First-principles data

r²SCAN+rVV10 with HSE06 band edges predicts that a F_S center in 4H-SnS2 [P6_3mc] (site 2b at 1/3 2/3 0.38) (remark: further charges may be stable) has a number of unpaired electrons (q = +1) of 0.00 and a number of unpaired electrons (q = 0) of 1.

r²SCAN+rVV10 predicts that InGaBi2 [C2/m] has a DOS at the Fermi level (SOC included) of 0.40 per eV per atom.

r²SCAN+rVV10 with HSE06 band edges predicts that a v_S center in Si2Se3S [Cm] has a number of unpaired electrons (q = 0) of 0.00 and a number of unpaired electrons (q = -1) of 1.

HSE06 gives a v_F center in β-AlF3 (site 8g at 0.22 0.73 0.25) a (+/0) charge transition level above the VBM of 7.30 eV, a donor ionization energy (+/0) of 2.95 eV, an acceptor ionization energy (0/−) of 7.73 eV and a (0/−) charge transition level below the CBM of 2.52 eV.

HSE06 gives a (30-1)-oriented surface of CdZnSe2 [Cm] (top layer Cd2Zn2Se3, then Se, from the bulk band edges) an ionization potential of 6.24 eV.

r²SCAN+rVV10 with HSE06 band edges gives Mg on Y's site in Y2Te3 [R-3m] (in the growth that favours it most) a defect formation energy E^f for a mid-gap Fermi level of 0.70 eV.

r²SCAN gives the (001) surface of AgPO3 [P21/c] (ending in Ag over O) a displacement of surface silver atoms away from the middle of the slab of -0.59 Å.

r²SCAN with HSE06 band edges predicts that Mg vacancy in MgBe2S3 [Cc] (remark: further charges may be stable) has a (2+/0) charge transition level above the VBM of 0.81 eV, a (2+/0) charge transition level below the CBM of 3.30 eV, a (−/2−) charge transition level above the VBM of 2.09 eV and a (−/2−) charge transition level below the CBM of 2.02 eV.